First-principles data

HSE06+D3 predicts that Hf₂TiSe₆ (C2/m) has a mass per unit volume of 6.625 g/cm3, an average nearest-neighbor distance ⟨dNN⟩ of 2.598 Å, a cell length a of 14.08 Å, a cell parameter along the b axis of 3.676 Å, a lattice parameter c of 8.944 Å and an angle β between the conventional lattice vectors a and c of 107.9 °.

r2SCAN meta-GGA predicts that Ca₂Ag₃AuSi₂S₈ (P2) has a mass per unit volume of 4.396 g/cm3, an average nearest-neighbor distance ⟨dNN⟩ of 2.310 Å, a cell length a of 6.793 Å, a cell parameter along the b axis of 7.120 Å, a lattice parameter c of 7.155 Å and an angle β between the conventional lattice vectors a and c of 94.35 °.

HSE06 hybrid DFT gives Cs₄Pb₃GeSb₄ (Cm) a mass per unit volume of 5.665 g/cm3, an average nearest-neighbor distance ⟨dNN⟩ of 3.196 Å, a cell length a of 29.19 Å, a cell parameter along the b axis of 4.548 Å, a lattice parameter c of 7.853 Å and an angle β between the conventional lattice vectors a and c of 105.6 °.

GGA-PBEsol predicts that AuAg₄Sn (Pm) has a mass per unit volume of 11.61 g/cm3, an average nearest-neighbor distance ⟨dNN⟩ of 2.851 Å and an average nearest-neighbor distance around Ag (CN = 12) of 2.936 Å.

GGA-PBEsol gives MgLi2SiSeS3 (Cm) a mass per unit volume of 2.444 g/cm3, an average nearest-neighbor distance ⟨dNN⟩ of 2.259 Å, a cell length a of 7.746 Å, a cell parameter along the b axis of 7.658 Å, a lattice parameter c of 6.710 Å and an angle β between the conventional lattice vectors a and c of 124.5 °.

r2SCAN+rVV10 gives PtTa₂Te₆ (C2/m) a mass per unit volume of 8.885 g/cm3, an average nearest-neighbor distance ⟨dNN⟩ of 2.711 Å, a cell length a of 13.71 Å, a cell parameter along the b axis of 3.592 Å, a lattice parameter c of 11.28 Å and an angle β between the conventional lattice vectors a and c of 117.1 °.

HSE06 hybrid DFT predicts that Sr₃Ca₃As₄P₂ (P6̄2m) has a mass per unit volume of 3.700 g/cm3, an average nearest-neighbor distance ⟨dNN⟩ of 2.736 Å, a cell length a of 7.992 Å, a lattice parameter c of 6.043 Å, an average nearest-neighbor distance around Ca (CN = 6) of 3.055 Å and an average nearest-neighbor distance around Sr (CN = 6) of 3.110 Å.

r2SCAN meta-GGA gives LaY₅Sb₄As₂ (P1) a mass per unit volume of 5.814 g/cm3, an average nearest-neighbor distance ⟨dNN⟩ of 3.009 Å, a cell length a of 7.507 Å, a cell parameter along the b axis of 7.531 Å, a lattice parameter c of 7.536 Å and an average nearest-neighbor distance around Sb (CN = 6) of 3.108 Å.